Simulation summary

transition-state theory on rev-vdW-DF2//r2SCAN+rVV10 run on bare Ru(0001) surface, reaction CCTBA → Co2(CO)5(C6H10)* + CO* (CCTBA = dicobalt hexacarbonyl tert-butylacetylene) at a full inhibitor layer of butanethiol (bound by BuSH → C4H9S* + ½ H2; 5.7 per nm²), A = 1.57 nm², P = 10 Pa (remark: not checked against measurements; a surface atom is drawn up, over an unknown barrier; from a constrained structure, not a true saddle; the final products' energy is unknown; the inhibitors move aside, over an unknown barrier; with estimated vibrations) finished: log10(r_net / s⁻¹) per site at 150 °C, competing reactions neglected = -68.1, log10(r_net / s⁻¹) per site at 250 °C, competing reactions neglected = -56.2, log10(r_net / s⁻¹) per site at 350 °C, competing reactions neglected = -48.0
HSE06-D3(BJ)//r2SCAN+rVV10 run on GaN(0001) with three OH and one H2O per four surface Ga atoms, reaction O-H* + Hf(NMe2)4 → O-Hf(NMe2)3* + HNMe2 (with further changes of bonds; Hf(NMe2)4 = tetrakis(dimethylamido)hafnium), 1.05 nm² supercell (remark: r2SCAN+rVV10 missed its lab check on barriers; a lower path may exist; the polar slab has an unscreened field; the slab has a lower form) finished: saddle-point energy relative to the isolated reactants = -0.69 eV